Computed values

At the rev-vdW-DF2//r2SCAN+rVV10 level, the reaction C (second layer) + Si (top layer) → C (top layer) + Si (second layer) (direct exchange between the top two layers; the two bonded atoms swap places directly, with no adatom or vacancy to help) on Cl-covered Si(001)-2×1, strained by −3.0% in its plane (periodic surface cell, 2.22 nm²) (remark: not checked against measurements) shows an activation barrier of 3.45 eV and a backward barrier from an intermediate of 2.16 eV.

At the RPBE//r2SCAN+rVV10 level, the etch step (*O)(*Si)(*SiH)SiF + HF(g) + H2O(g) → (*Si)(*SiH)SiF2···*OH + H2O(g) (HF adding across the Si-O back bond, with H2O as the proton's relay; O inserted in one of its back bonds) on Si(100)-(2×1):H with one H per dimer atom (supercell cross-section 1.18 nm²) (remark: r2SCAN+rVV10 missed its lab check on barriers) shows an E<sub>a</sub> (from the adsorbed state) of 0.87 eV, a TS energy relative to isolated reactants of 0.59 eV and a reverse barrier from the adsorbed products of 0.21 eV.

At the rev-vdW-DF2//r2SCAN+rVV10 level, the etch step (*Ge)GeF3 + H2O(g) → *GeH + GeF3(OH)(g) (H2O breaking the last Ge-Ge back bond; once the site has reacted with 2 HF) on Ge(100)-(2×1):H with one H per dimer atom (supercell cross-section 1.28 nm²) (remark: r2SCAN+rVV10 missed its lab check on barriers) shows an E<sub>a</sub> (from the adsorbed state) of 2.13 eV and a TS energy relative to isolated reactants of 1.82 eV.

According to rev-vdW-DF2//r2SCAN+rVV10, the reaction O-SiMe3* + H → O-SiMe2(CH2)* + H2 (hydrogen abstraction by a radical; following O-H* + SiMe3(NMe2) → O-SiMe3* + HNMe2; the grafted Si is bonded to one O of the surface) on SiO<sub>2</sub>(101) surface (α-cristobalite) bearing 4.9 OH/nm² as single silanols (periodic surface cell, 1.63 nm²) (remark: not checked against measurements) has an E<sub>a</sub> from the adsorbed state of 0.16 eV, an E<sub>TS</sub> relative to separated reactants of 0.13 eV, a reverse barrier from the adsorbed products of 0.38 eV and an overall reaction barrier, maximum energy rise from any state to a subsequent state, including product desorption of 0.16 eV.

At the HSE06-D3(BJ)//r2SCAN+rVV10 level, the reaction O-H* + Ta(NMe2)5 → O-Ta(NMe2)4* + HNMe2 (Ta(NMe2)5 = pentakis(dimethylamido)tantalum) on amorphous Al2O3 with 7.2 OH per nm² (1.11 nm² cell) (remark: r2SCAN+rVV10 missed its lab check on barriers; crowded by its periodic images; includes a rearrangement of the surface; one patch of a glass that a learned potential made; other bonds change too; the slab has a lower form) shows an activation barrier relative to the adsorbed state of 0.31 eV.

At the ωB97M-V//r2SCAN+rVV10 level, the ligand transfer F* + SiCl2(CH3)2 → Cl* + SiFCl(CH3)2, which hands Cl to a top La atom (originally bonded to 9 F) on LaF<sub>3</sub>(0001) (1.33 nm^2 surface supercell) (remark: r2SCAN+rVV10 missed its lab check on barriers; other bonds change too) shows an E<sub>a</sub> from the adsorbed state of 0.61 eV, a transition state energy with respect to the separated reactants of -0.10 eV, a reverse barrier from the adsorbed products of 1.35 eV and an overall activation energy with desorption included, taken as the largest climb from any state to a later one of 0.83 eV.

At the ωB97M-V//r2SCAN+rVV10 level, the etch step *Ti + *OH + HF(g) + NH3(g) → *Ti-F + H2O(g) + NH3(g) (HF turning OH into H2O, with NH3 as the proton's relay) on hydroxylated anatase-phase TiO<sub>2</sub>(001) at a terminal OH density of 4.7 nm⁻² (1.28 nm^2 surface supercell) (remark: not checked against measurements; a barrierless path may exist; a higher saddle may lie on the way; the saddle covers only a later part of the step) shows an activation barrier from the start of the path of 0.16 eV, a transition state energy with respect to the separated reactants of -1.49 eV and an overall activation energy with desorption included, taken as the largest climb from any state to a later one of 1.23 eV.

At the RPBE//r2SCAN+rVV10 level, the reaction N-H* + Zr(NMe2)4 → N-Zr(NMe2)3* + HNMe2 (first ligand exchange) on NH<sub>2</sub>/NH-terminated β-Si<sub>3</sub>N<sub>4</sub>(0001) (6.0 NH<sub>2</sub> nm⁻², 6.0 NH nm⁻²) (periodic surface cell, 1.50 nm²) (remark: r2SCAN+rVV10 missed its lab check on barriers) shows an E<sub>a</sub> from the adsorbed state of 1.28 eV, an E<sub>TS</sub> relative to separated reactants of 1.84 eV, a reverse barrier from the adsorbed products of 0.34 eV and an overall reaction barrier, maximum energy rise from any state to a subsequent state, including product desorption of 1.84 eV.

According to rev-vdW-DF2//r2SCAN+rVV10, the reaction Mo(MeCp)(CO)2(NO) → Mo(CO)2(NO)* + MeCp* (Mo(MeCp)(CO)2(NO) = dicarbonyl(methylcyclopentadienyl)(nitrosyl)molybdenum) on Cu<sub>2</sub>O(100) model of the Cu native oxide, with 5.6 bridging OH sites per nm² (simulation cell cross-section 1.43 nm²) (remark: r2SCAN+rVV10 missed its lab check on barriers) has an activation barrier relative to the adsorbed state of 1.93 eV and an E<sub>TS</sub> relative to the separated reactants of 1.21 eV.

According to RPBE//r2SCAN+rVV10, the reaction NMe2* + H* → HNMe2 (ligand's removal by adsorbed hydrogen; following HNMe2 → NMe2* + H*) on bare Ir(111) surface (periodic surface cell, 1.02 nm²) (remark: not checked against measurements) has an activation barrier of 0.46 eV, a reverse barrier from the adsorbed products of 1.21 eV and an overall reaction barrier, maximum energy rise from any state to a subsequent state, including product desorption of 0.46 eV.

At the r2SCAN+rVV10 level, the reaction HfCl4 → HfCl3* + Cl* on amorphous MoO3 with 4.1 OH per nm² (a model of molybdenum's native oxide) (1.46 nm² cell) (remark: this method missed its lab check on barriers; from a constrained structure, not a true saddle; one patch of a glass that a learned potential made) shows an activation barrier relative to the adsorbed state of 0.45 eV and an E<sub>TS</sub> relative to the separated reactants of -0.71 eV.

According to HSE06-D3(BJ)//r2SCAN+rVV10, the reaction H* + H* → H2(g) (recombinative desorption) at neighbouring atoms of two dimers in one row (Si-H and Si-H) on H/Si(001)-(2×1) with one P atom at the nearest like surface site not directly bonded to the active site (P without H, 2.36 nm² supercell) (remark: r2SCAN+rVV10 missed its lab check on barriers) has an activation barrier of 2.32 eV, a reverse barrier from the adsorbed products of 0.07 eV and an overall reaction barrier, maximum energy rise from any state to a subsequent state, including product desorption of 2.32 eV.

According to rev-vdW-DF2//r2SCAN+rVV10, the reaction WCl5 → WCl3* + Cl* + Cl* (in which further bonds part too) on bare Ru(0001) (1.01 nm² cell) (remark: r2SCAN+rVV10 missed its lab check on barriers) has an activation barrier relative to the adsorbed state of 0.17 eV and an E<sub>TS</sub> relative to the separated reactants of -4.56 eV.

At the RPBE//r2SCAN+rVV10 level, the reaction O-H* + Hf(NMe2)4 → O-Hf(NMe2)3* + HNMe2 (first ligand exchange) on hydroxylated monoclinic HfO<sub>2</sub>(001) surface with a bridging OH density of 7.6 nm⁻² (periodic surface cell, 1.06 nm²) (remark: r2SCAN+rVV10 missed its lab check on barriers; a barrierless path may exist; a lower path may exist; crowded by its periodic images) shows an E<sub>a</sub> from the adsorbed state of -0.24 eV, an E<sub>TS</sub> relative to separated reactants of 1.36 eV and a reverse barrier from the adsorbed products of 0.40 eV.

According to RPBE//r2SCAN+rVV10, the etch step (*Ge)2(*GeH)SiH + H2O(g) → (*Ge)(*GeH)SiH(OH) + *GeH (H2O breaking the Si-Ge back bond) on (100) surface of Si<sub>0.5</sub>Ge<sub>0.5</sub> in the 2×1 reconstruction with one H at each end of every dimer (1.22 nm² slab cell, reaction at the Si with starting bonds of 1.49 Å to H and 2.38, 2.39 and 2.45 Å to Ge, of which the 2.39 Å one is cleaved) (remark: r2SCAN+rVV10 missed its lab check on barriers; one random arrangement of the alloy) has an E<sub>a</sub> (from the adsorbed state) of 1.41 eV, a TS energy relative to isolated reactants of 1.53 eV, a reverse barrier of 1.16 eV and an overall reaction barrier, taken as the greatest climb from any state to one after it of 1.53 eV.

According to rev-vdW-DF2//r2SCAN+rVV10, the reaction MoF6 → MoF6* (between the inhibitors) at a full inhibitor layer of ethanol (bound by EtOH → C2H5O* + ½ H2; 6.7 per nm²) on pristine TiN(100) (simulation cell cross-section 1.78 nm²) (remark: not checked against measurements; its electronic state is in doubt; the adsorbed precursor is ionized, so this holds only at about one per cell; the top may be a constrained point on the way into the layer) has an activation barrier relative to the adsorbed state of 1.24 eV.